Computed values

We ran TPSS on L10 MnAl and found that its formation enthalpy is -0.29 eV/atom. In experiments on MnAl (phase not stated), the formation enthalpy is -43.4 kJ/mol. When Ir3SiO8 (Immm) is calculated with GGA-PBEsol, the formation enthalpy is -1.28 eV/atom. When Pt4Co4Ga (I4/mmm) is calculated with DFT-LDA, the formation enthalpy is -0.16 eV/atom. When LuCuO2 (R-3m) is calculated with r²SCAN, the formation enthalpy is -2.58 eV/atom. We ran GGA-PBEsol on Ga5Al2Sb7 (I-4m2) and found that its formation enthalpy is -0.11 eV/atom. When C16H11ClO (P1) is calculated with r2SCAN+rVV10 (remark: doubtful: it includes the strain energy of another functional's geometry), the formation enthalpy is -0.09 eV/atom. We ran AM05 on Ta5WV4 (P4/mmm) (remark: doubtful: it includes the strain energy of another functional's geometry) and found that its formation enthalpy is 0.02 eV/atom. When Ta5CoSi2 (P-4m2) is calculated with optB86b-vdW, the formation enthalpy is -0.24 eV/atom. When Sr2RuRhO6 (R-3) is calculated with r²SCAN, the formation enthalpy is -2.02 eV/atom. When Ta3Ti3Ir2 (R32) is calculated with r²SCAN, the formation enthalpy is -0.60 eV/atom. We ran PET-OMAD-S (machine-learned potential) on In2Al6P5As3 (P3m1) and found that its formation enthalpy is -0.41 eV/atom. When Y3ZrO (Pm-3m) is calculated with GGA-PBEsol, the formation enthalpy is -1.15 eV/atom. We ran DFT-LDA on CuHf (Pm-3m) and found that its formation enthalpy is -0.10 eV/atom. We ran SCAN on NiPd3InSb (P3m1) (remark: doubtful: it includes the strain energy of another functional's geometry) and found that its formation enthalpy is -0.32 eV/atom. When GeCu3O4 (Pc) is calculated with GGA-PBEsol, the formation enthalpy is -0.83 eV/atom. When CH7P7Se4 (Pc) is calculated with HSE06+D3(BJ) (remark: doubtful: it includes the strain energy of another functional's geometry), the formation enthalpy is 0.17 eV/atom. We ran optB86b-vdW on SrO4 (C2/c) (remark: doubtful: it includes the strain energy of another functional's geometry) and found that its formation enthalpy is -1.29 eV/atom. We ran r2SCAN+D3(BJ) on Zn4SbP3Br4 (Cm) and found that its formation enthalpy is -0.68 eV/atom. We ran MACE-MPA-0 (machine-learned potential) on Mg2HgZnS4 (Cm) and found that its formation enthalpy is -0.94 eV/atom. When NaLi3PtO4 (P1) is calculated with MS-PBEl (remark: doubtful: it includes the strain energy of another functional's geometry), the formation enthalpy is -1.22 eV/atom. We ran r²SCAN on UCo4Sn (F-43m) and found that its formation enthalpy is 0.09 eV/atom. When BaLuO6I (P312) is calculated with WC, the formation enthalpy is -1.90 eV/atom. We ran RPA@PBEsol on Fe3IrN (Pm-3m) (remark: doubtful: it includes the strain energy of another functional's geometry) and found that its formation enthalpy is -0.01 eV/atom. When Cd3Be2STe4 (Cm) is calculated with HSE, the formation enthalpy is -0.57 eV/atom.